compound & symmetry & method & result \\
\hline
La3ZnN & R-3c & r²SCAN+rVV10 & average partial charge on lanthanum by Bader partitioning 1.19 e; average partial charge on zinc by Bader partitioning -1.75 e; average partial charge on nitrogen by Bader partitioning -1.84 e \\
Pt4AuZn5 & P4/mmm & DFT (r2SCAN) & interband ε2 at 0.5 eV 59; interband ε2 at 0.75 eV 25; interband ε2 at 1 eV 17; interband ε2 at 1.25 eV 19; interband ε2 at 1.5 eV 14; interband ε2 at 2 eV 11 \\
BaTeS2 & Imm2 & r²SCAN+rVV10 & E_above_hull 62 meV/atom; atomisation energy per atom 3.95 eV atom⁻¹; ρ_calc 4.49 g/cm3; formation enthalpy with spin-orbit coupling -1.229 eV atom⁻¹ \\
PaHI2 & P63/mmc & r²SCAN+rVV10 & atomic volume 27.3 Å^3/atom \\
CaThB8 & Cmmm & DFT (r2SCAN) & wavelength of the dip in reflectivity 440 nm; reflectivity at the dip 28 % \\
Rb3K2AuBi2 & R-3m & r²SCAN+rVV10 & nearest-neighbour Au–Bi distance 2.74 Å; nearest-neighbour K–Bi distance 3.59 Å; nearest-neighbour Rb–Au distance 3.63 Å; nearest-neighbour Rb–K distance 3.81 Å \\
Hf2Fe2RhIrAl2 & P-4m2 & DFT (r2SCAN) & elastic constant C11 374 GPa; elastic constant C12 122 GPa; elastic constant C13 126 GPa; elastic constant C33 370 GPa; elastic constant C44 126 GPa; elastic constant C66 122 GPa \\
SrBr2·2H2O & C2/c & DFT (r2SCAN) & oxygen 2p occupation number per atom 5.0; centroid of the occupied O 2p PDOS (E_VBM = 0) -4.90 eV; hydrogen 1s occupation number per atom 0.4; centroid of the occupied H 1s PDOS (E_VBM = 0) -7.42 eV; bromine 4p occupation number per atom 5.7; centroid of the occupied Br 4p PDOS (E_VBM = 0) -0.87 eV \\
Ba2EuMoO6 & Fm-3m & DFT (r2SCAN) & theoretical VBM–CBM gap 0.00 eV \\
SmHCl2 & R3m & r²SCAN+rVV10 shifted to the HSE06 gap & static refractive index n(0) 1.96; high-frequency relative permittivity 3.82; refractive index at 589 nm 2.00; static electronic birefringence 0.136; birefringence (λ = 589 nm) 0.153; Abbe value 31 \\
BiAs3 & R-3m & r²SCAN+rVV10 & atomic volume 26.2 Å^3/atom \\
C3H9Al3NO14P3 & Cc & r²SCAN+rVV10 & theoretical VBM–CBM gap 5.47 eV \\